When PtTi3 [Pm-3n, No. 223] (at 1.5 GPa) is calculated with HSE (remark: without LO-TO splitting), the maximum zone-center phonon frequency (no LO-TO splitting) is 310 cm^-1.
When AgPbSb [F-43m, No. 216] is calculated with PET-OMAD-S (machine-learned potential) (remark: without LO-TO splitting), the maximum zone-center phonon frequency (no LO-TO splitting) is 98 cm^-1.
When AgCuP2Sr2 [P-6m2, No. 187] is calculated with GGA-PBEsol (remark: without LO-TO splitting), the maximum zone-center phonon frequency (no LO-TO splitting) is 293 cm^-1.
When AuCdNi2 [P4/mmm, No. 123] (+1% uniaxial strain along [100], other dimensions held) is calculated with HSE, the electronic density of states near the Fermi level (within about 0.2 eV) is 0.356 states/eV per atom, the Fermi-surface average of vF is 6.690 10⁵ m/s, the E(ε) − E(0) is 0.916 meV/atom and the applied uniaxial stress (σ > 0 for tension) is 2.085 GPa.
We ran PET-OMat-S (machine-learned potential) on L12 Au3Cu (+2.4% shear strain between [110] and [001]) (remark: without LO-TO splitting) and found that its maximum zone-center phonon frequency (no LO-TO splitting) is 156 cm^-1.
We ran r²SCAN on AgF4P [P4/mmm, No. 123] and found that its heat of formation is -1.38 eV/atom.
When α-Sn [Fd-3m] (-1.2% biaxial strain in the (001) plane) is calculated with TM, the calculated electronic band gap is 0.00 eV. Experimentally, unstrained Sn (α (gray tin), Fd-3m) has a band gap of 0.0 eV (zero-gap).
We ran r²SCAN on AgMoZr2 [P4/mmm, No. 123] and found that its unit-cell edge length a is 3.399 angstrom, its lattice parameter c is 6.732 angstrom, its mass per unit volume is 8.249 g/cm³ and its mean distance to the closest neighbouring atom is 2.897 angstrom.